r²SCAN+U gives VFeLaCaO6 in Pc a V/N of 11.5 Å^3/atom.
DFT-r2SCAN predicts that AgCaSeF in P4/nmm has a V/N of 18.4 Å^3/atom.
DFT-r2SCAN predicts that K6H3ClF2 in C2/m has a V/N of 22.9 Å^3/atom.
DFT-r2SCAN predicts that Hf4C2Sb in Cmcm has a V/N of 16.6 Å^3/atom.
DFT-r2SCAN gives Ga2ZnLa3 in P4/mmm a V/N of 26.8 Å^3/atom.
r²SCAN+rVV10 gives PbFr2S3 in C2/m a V/N of 38.0 Å^3/atom.
DFT-r2SCAN gives Y10Mg3Ru in P63/mmc a V/N of 29.4 Å^3/atom.
r²SCAN+rVV10 gives Bi2Mg2Sr in C2/m a V/N of 31.5 Å^3/atom.
DFT-r2SCAN gives CrLa6O12 in R-3 a V/N of 15.6 Å^3/atom.
DFT-r2SCAN gives MgNbN2 in I41/amd a V/N of 10.2 Å^3/atom.
DFT-r2SCAN gives La2Ni4Sn3Ge in P-4m2 a V/N of 19.6 Å^3/atom.
DFT-r2SCAN gives Rh2Ni5 in C2/c a V/N of 11.7 Å^3/atom.